Computed values

crystal  space group  functional  calculated difference between the lowest direct gap and the fundamental band gap in mBJ [eV]
K2NiSb2  Cmcm  mBJ  0.00
BaSrP2Se6  P21  mBJ  0.01
half-Heusler IrZrSb  -  mBJ  0.44
cubic RhZrAs  F-43m, #216  mBJ  0.38
monoclinic Ta2BaCsS6  C2, #5  mBJ  0.53
orthorhombic HgAgSbSe2S  Cmc2_1, #36  mBJ  0.03
trigonal ScAgP2Se6  P-31c, #163  mBJ  0.04
chalcopyrite AlAgTe2  -  mBJ  0.00
orthorhombic Pb4RbCs3  Pmn2_1, #31  mBJ  0.13
Cs2NaLaAs2  Ibam  mBJ  0.02
Cs2SnGeI6  Fm-3m  mBJ  0.00
cubic PaCsS3  Pm-3m, #221  mBJ  0.00
orthorhombic PdRb2Sb2  Cmcm, #63  mBJ  0.14
orthorhombic CoAsS  Pca2_1, #29  mBJ  0.33
Sr2Sn  Pnma  mBJ  0.00
orthorhombic BeCN2  Cmc2_1, #36  mBJ  1.4
monoclinic SnCs  C2/c, #15  mBJ  0.04
triclinic SnHg2F6  P-1, #2  mBJ  0.36
orthorhombic PbZn2Na2K2Ge  Pmmn, #59  mBJ  0.03
orthorhombic Al2SrSe4  Cccm, #66  mBJ  0.09
Ca2CuO2Cl2  I4/mmm  mBJ  0.11
Rb4Sn9  I4mm  mBJ  0.14
orthorhombic SnCaSr  Pnma, #62  mBJ  0.00
full-Heusler TiFe2Ge  -  mBJ  0.05